DFT results

formula; case; theory; remark; ¹¹⁵In NQCC (C_Q) [MHz]
a-InGaZnO4 model prepared by cooling at 270 K/ps; "In atom (bonded to 5 O; 3.35 Å from the defect) (the higher in coupling of 2 such) at an O vacancy holding one H (charge +1; as H on metal; the missing O was bonded to 1 In and 3 Zn; nearest metals Zn at 1.9 Å, Zn at 2.3 Å, In at 2.6 Å, Zn at 2.9 Å and Ga at 3.2 Å)"; HSE06 on r2SCAN geometries; "such values missed their lab check, which had only other elements; a learned potential made the glass; includes a lasting rearrangement of the glass"; 310